First-principles data

hydroxylated α-Al2O3(0001), with 15.3 bridging OH per nm², band of the Al-O stretch of OH bonded to two Al (one mode per cell) at the reacting site after the step O-SiMe3* + AlMe3 → O-AlMe2* + SiMe4 (earlier: SiMe3(NMe2) binds at O-H and loses NMe2 as HNMe2), 1.4 nm² cell by r²SCAN+rVV10 (remark: the product may have lower forms) => mean length of the stretching bonds 1.813 Å, Cartesian force constant between the bond's two atoms (along the bond) 11.0 eV/Å²
B1 lead selenide, Y-on-Pb substitution (Y$_{Pb}$), with the pure elements as reservoirs by HSE06 hybrid DFT (remark: a hybrid suits this metal reservoir poorly; not checked against measurements) => formation energy with Fermi level in mid gap -3.91 eV, most stable charge with Fermi level in mid gap 1 e, formation energy with Fermi level at valence band top (charge +1) -4.27 eV
tetragonal Ti$_2$CN (I4$_1$/amd), vacancy-mediated Cd diffusion on the Ti sublattice, an ordered alloy by r2SCAN meta-GGA (remark: not checked against measurements) => solute-vacancy binding energy (positive if they attract) 0.03 eV
perovskite SrZrO3 with 1 In for Zr and 1 Ta for Zr in 8 formula units, lowest arrangement found, stress-free, space group P-1, pseudocubic axes a ≤ b ≤ c, single domain at 0 K and fixed strain by DFT-LDA (remark: the same calculation in r2SCAN+rVV10 missed its lab check) => mean static permittivity 32.6, static permittivity along a 35.4, static permittivity along b 32.7, static permittivity along c 29.5
amorphous Si$_{42}$C$_{10}$O$_{64}$ cell representing H-free SiOC with 9 at.% C, reaction Si-O + H2S → Si-SH + H-O of one molecule with one Si-O bond, at one 1.67 Å bond picked for a low transition state and for a low product, with the attacked Si bonded to 4 O, and the leaving O to 2 Si at an angle of 133° to the bond by transition-state theory on r²SCAN+rVV10 (remark: not checked against measurements; the glass is a bond-switching model; no tunnelling or back reaction) => log10 of the prefactor in s⁻¹ (including the zero-point term, 900 °C) 11.3
hexagonal lanthana, Zr-F pair (Zr$_{La}$–F$_{O}$), charge +1, spin 1/2, on the O site with 6 La at a mean 2.73 Å, about C1 symmetry, nucleus: Zr with 5 O at 2.06 to 2.16 Å, part of the defect and with the most spin by HSE06 hybrid DFT (remark: hardly checked against measurements for such a metal; much of the isotropic part may be the PAW potential's error; the isotropic part is numerically unsure by about 3 MHz; the orbital term is left out, and may be large; the isotropic part lacks core polarization) => isotropic ⁹¹Zr hyperfine coupling a -50.9 MHz
individual Al adatom at the Os(0001) B-step with triangular microfacets by transition-state theory on r²SCAN+rVV10 (remark: this method missed its lab check on barriers) => rate per path of hopping on the terrace (25 °C) 7e+07 s⁻¹, rate per path of hopping on the terrace (100 °C) 6.4e+08 s⁻¹, rate per path of hopping on the terrace (250 °C) 8e+09 s⁻¹, rate per path of hopping on the terrace (400 °C) 3.3e+10 s⁻¹
amorphous In-Zn oxide (In:Zn = 1:5), O atom (of a hydroxyl; neighbours Zn at 1.99 Å (which has 5 O), Zn at 2.03 Å (4 O), Zn at 2.15 Å (5 O); H at 0.967 Å; 0.97 Å from the defect) at interstitial H (charge +1; as a hydroxyl; nearest metals Zn at 2.2 Å, Zn at 2.3 Å, Zn at 2.5 Å, Zn at 2.8 Å and Zn at 2.9 Å), 1 eV broadening, energy scale calibrated to ZnO's measured peak by LAK with a full core hole on r²SCAN geometries (remark: such values missed their lab check; a learned potential made the glass) => peak energy of the O K-edge absorption (5th of 5 peaks) 546.2 eV